DFT results

When an O atom (neighbours Ga at 1.86 Å (which has 4 O), Ga at 1.95 Å (5 O), Ga at 1.99 Å (3 O); 2.07 Å from the defect) at an O vacancy holding two H (charge 0; as two H on metals; the missing O was bonded to 3 Ga; nearest metals Ga at 1.6 Å, Ga at 2.2 Å, Ga at 3.1 Å, Zn at 3.2 Å and Ga at 3.3 Å) in amorphous Ga-Zn-O with Ga:Zn = 2:1 is calculated with HSE06 on r²SCAN geometries (remark: such values missed their lab check; a learned potential made the glass), the quadrupole coupling C_Q of ¹⁷O is 6.43 MHz and the field-gradient asymmetry η is 0.35.
We ran HSE06 on r²SCAN geometries on a Zn atom (bonded to 5 O; 3.16 Å from the defect) at interstitial H (charge -1; as H on metal; nearest metals Zn at 1.7 Å, Ga at 1.8 Å, Zn at 2.7 Å, Ga at 2.9 Å and Zn at 3.0 Å) in glassy InGaZnO4 (remark: such values missed their lab check; a learned potential made the glass; usually not the lowest form at this charge) and found that its quadrupole coupling C_Q of ⁶⁷Zn is 27.2 MHz.
We ran HSE06-D3//r²SCAN+rVV10 on iPrOH adsorbed on α-cristobalite SiO2(101) with 4.9 single silanols per nm² (coverage 0.61 per nm², intact) (remark: the same calculation in r2SCAN+rVV10 missed its lab check) and found that its adsorption energy (negative if bound) is -0.92 eV.
We ran PW6B95-D3(BJ)//ωB97X-D3(BJ) on the metathesis reaction MoOF4 + BH3 → MoH(O)F3 + BH2F in the gas phase (remark: not checked against measurements) and found that its reaction enthalpy at 298 K is -42.1 kJ/mol.
We ran transition-state theory on ωB97M-V//r²SCAN+rVV10 with a CCSD(T) cluster correction on the reaction Si-H* + AlCl3 → Si-AlCl2* + HCl (ligand exchange on a hydrogen-ended surface) on 2×1-reconstructed Si(100) with each dimer atom terminated by one H (A = 1.18 nm² per surface cell) (remark: not checked against measurements; the products lie above the transition state) and found that its log10 of the rate constant of crossing the barrier in s⁻¹ (from the adsorbed state, 300 °C) is -1.5 and its log10 of the rate constant of crossing the barrier in s⁻¹ (from the adsorbed state, 400 °C) is 0.6.
We ran PBEsol ΔSCF on r²SCAN+rVV10 geometries on a surface O atom (bonded to H and In, and to Hf of the adsorbate; 0.8 Å above the adsorbate-free surface's top heavy atom) beside the adsorbed product of the step O-H* + Hf(NMe2)4 → O-Hf(NMe2)3* + HNMe2 on hydroxyl-terminated bixbyite In2O3(111) with 3.4 bridging OH groups per square nanometer (surface coverage 0.56 nm⁻²) (remark: its lab check passed, but had no case like this; the product may have lower forms) and found that its core-level O 1s binding energy (from the vacuum level of the adsorbate-free surface, calibrated to one measured line) is 535.71 eV and its core-level O 1s binding-energy shift (relative to the substrate's own line) is 1.66 eV.
When the reaction [C5H7O2]* + Mo(PhEt)2 → [C5H7O2]Mo(PhEt)* + PhEt (Mo(PhEt)2 = bis(ethylbenzene)molybdenum) at a full inhibitor layer of acetylacetone (enol) (bound by Hacac → C5H7O2* + ½ H2; 3.4 per nm²), less one molecule per cell, on clean TiN(100) surface (A = 1.78 nm² per cell) is calculated with rev-vdW-DF2//r²SCAN+rVV10 (remark: not checked against measurements; from a constrained structure, not a true saddle; its electronic state is in doubt), the activation barrier (from the adsorbed state) is 3.17 eV.
We ran scalar-relativistic r²SCAN on an isolated P⁰–Cs⁰ atom pair (most stable electronic state found within the spin-unrestricted approach) and found that its expectation value of S² (2 Å apart) is 0.00, its expectation value of S² (2.2 Å apart) is 0.00, its expectation value of S² (2.4 Å apart) is 2.01 and its expectation value of S² (2.6 Å apart) is 2.01.
We ran transition-state theory on HSE06-D3(BJ)//r²SCAN+rVV10 on the reaction [C5H6N]* + Ru(tmm)(CO)3 → [C5H6N]Ru(tmm)(CO)2* + CO (Ru(tmm)(CO)3 = tricarbonyl(trimethylenemethane)ruthenium) at a full inhibitor layer of pyridine (bound by pyridine + H* → C5H6N*; 1.4 per nm²), less one molecule per cell, on amorphous TiO2 with 4.1 OH per nm² (1.46 nm² cell, gas at 10 Pa) (remark: not checked against measurements; an unconfirmed saddle; one patch of a glass that a learned potential made; with estimated vibrations) and found that its log10 of the rate constant of the reaction from the adsorbed state in s⁻¹ (250 °C) is -6.9.
We ran rev-vdW-DF2//r²SCAN+rVV10 on the reaction [C7H5O]* + Hf(NMe2)4 → NMe2* + [C7H5O]Hf(NMe2)3* (Hf(NMe2)4 = tetrakis(dimethylamido)hafnium) at a full inhibitor layer of benzaldehyde (bound by benzaldehyde → C7H5O* + ½ H2; 2.0 per nm²) on bare W(110) (1.48 nm² cell) (remark: not checked against measurements; an unconfirmed saddle) and found that its transition-state energy (relative to the separated reactants) is 0.26 eV and its activation barrier (from the adsorbed state) is 0.94 eV.
We ran B2GP-PLYP-D3(BJ)//ωB97X-D3(BJ) on the gas-phase dissociative ionization e⁻ + W(NtBu)(NMe2) → W(NMe2) + NtBu⁺ (rearranged) + 2 e⁻ (remark: not checked against measurements; a ground state's spin is unsure) and found that its thermochemical threshold energy at 0 K is 11.57 eV.
When PCl3 on fluorinated monoclinic HfO2(-111) with 18.3 F/nm² (not dissociated, surface concentration 0.76E14 cm-2) is calculated with ωB97M-V//r²SCAN+rVV10 (remark: not checked against measurements; the surface is metastable, as it has a lower form), the adsorption energy (negative if bound) is -0.58 eV.
We ran r2SCAN on an ordered alloy with Si substituting for 1 of 8 Ge atoms in Ge (Fd-3m) (neutral Ge7Si supercell, space group P-43m, (111)[11-2] shear, all other stress components relaxed) and found that its strain energy (at 35% shear strain) is 248.8 meV/atom.
When the dissociation of adsorbed NCCN into adsorbed CCN and N on Rh(211) is calculated with rev-vdW-DF2, the C-N distance in the transition state (breaking bond) is 2.10 Å, the magnitude of the transition state's imaginary frequency (rigid slab) is 322 cm-1, the net Bader charge on the adsorbate in the transition state is -0.97 e and the zero-point correction to the forward barrier is -0.01 eV.
When the band of the rock of NH2 bonded to Si (5 modes per cell) at the reacting site before the step N-H* + Hf(NEtMe)4 → N-Hf(NEtMe)3* + HNEtMe on (0001) surface of β-Si3N4 bearing 6.0 NH2 and 6.0 NH per square nanometer (in-plane cell area of 1.5 nm²) is calculated with rev-vdW-DF2 (remark: such values missed their lab check in r2SCAN+rVV10), the harmonic wavenumber (intensity-weighted mean) is 855 cm-1.
When P21/c-phase ZrO2 with 3.12% of cation sites Gd, 3.12% of cation sites Ga and 1.56% of O sites vacant to compensate charge (stress-free, Zr30GdGaO63 SQS supercell, one configuration) is calculated with r2SCAN (remark: not checked against measurements), the shortest edge of the pseudocubic cell is 5.166 Å, the middle edge of the pseudocubic cell is 5.220 Å and the longest edge of the pseudocubic cell is 5.344 Å.
We ran ωB97M-V/C-PCM//B3LYP-D4 on Si-O bond breaking by OH⁻(aq) in SiO2 modeled as a SiF3-OSiH3 cluster (with 3 extra explicit water molecules and 1 M etchant, via an associative route) (remark: this method missed its lab check) and found that its Gibbs energy of the reactant complex relative to the separated reactants (25 °C) is 40.0 kJ/mol, its Gibbs energy of the first intermediate relative to the separated reactants (adduct, 25 °C) is -81.2 kJ/mol, its Gibbs energy of the second transition state relative to the separated reactants (Si-O forms, 25 °C) is -56.9 kJ/mol, its Gibbs energy of the second intermediate relative to the separated reactants (adduct, 25 °C) is -56.1 kJ/mol, its Gibbs energy of the third transition state relative to the separated reactants (2 H transfers, 25 °C) is -15.3 kJ/mol and its Gibbs energy of the third intermediate relative to the separated reactants (adduct, 25 °C) is -36.5 kJ/mol.
We ran LDA on wurtzite Al0.67Sc0.33N with La on 12.5% of the cation sites (stress-free, one quasi-random Al26Sc16La6N48 cell) (remark: the same calculation in r2SCAN+rVV10 missed its lab check) and found that its electromechanical coupling kt² is 17.5 %.
When (cyclopentadienyl)tris(dimethylamido)hafnium adsorbed on a full inhibitor layer of 3-hexyne (bound by hexyne → C6H9* + ½ H2; 2.7 per nm²) on clean Cu(111) (A = 1.48 nm² per cell) is calculated with rev-vdW-DF2//r²SCAN+rVV10 (remark: not checked against measurements; the inhibitors move aside, over an unknown barrier), the molecular adsorption energy (negative if bound) is -0.72 eV.
We ran PBEsol on the hcp Ru(0001) / Al-terminated θ-CuAl2(110) junction (stacking from bottom to top, 13:4 coincidence cell, strain ≤ 0.8%, close-packed rows rotated by 14° from one crystal to the next) (remark: the same calculation in r2SCAN missed its lab check; an idealized interface) and found that its work of adhesion (between the lower Ru and the upper CuAl2) is 3.31 J/m².
We ran r2SCAN on t-phase Hf0.5Zr0.5O2 (P42/nmc) with 6.25% Ca (cation-site basis) and 3.12% compensating O vacancies (O-site basis) (in-plane cell vectors of the polar phase's (001) plane scaled by 0% biaxial strain, own orientation of lowest energy, one special quasi-random Hf15Zr15Ca2O62 cell) (remark: not checked against measurements; the tetragonal cell is distorted, and is tetragonal only on average) and found that its shortest edge of the pseudocubic cell is 5.056 Å, its middle edge of the pseudocubic cell is 5.103 Å and its longest edge of the pseudocubic cell is 5.272 Å.
When an O atom (bonded to 1 In, 1 Ga and 2 Zn at 1.97 to 2.17 Å) in amorphous In-Ga-Zn oxide (In:Ga:Zn = 2:1:3) (defect-free, quenched sample 1) is calculated with r2SCAN (remark: such values missed their lab check; a learned potential made the glass), the quadrupole coupling C_Q of ¹⁷O is -3.14 MHz and the field-gradient asymmetry η is 0.62.
When hexagonal GaNi2 (P6_3/mmc) (at the r2SCAN equilibrium geometry) is calculated with r²SCAN + Boltzmann transport with a constant relaxation time (remark: this method missed its lab check on Hall coefficients for a constant mean free path; the lattice has imaginary phonons at 295 K in one or more functionals; a component's sign depends on the scattering that is assumed; so anisotropic that a polycrystal's value can lie far from the mean), the ordinary weak-field Hall coefficient at 295 K (negative if electron-like) (field along a) is -0.450 ×10⁻¹⁰ m³/C, the ordinary weak-field Hall coefficient at 295 K (negative if electron-like) (field along c) is 1.81 ×10⁻¹⁰ m³/C and the ordinary weak-field Hall coefficient at 295 K (negative if electron-like) (averaged over directions) is 0.302 ×10⁻¹⁰ m³/C.
When gaseous MoH2F4⁻ (doublet, anion of: tetrafluorodihydridomolybdenum) is calculated with ωB97X-D3(BJ), the lowest Hirshfeld spin population on one F atom is 0.00 and the highest Hirshfeld spin population on one F atom is 0.08.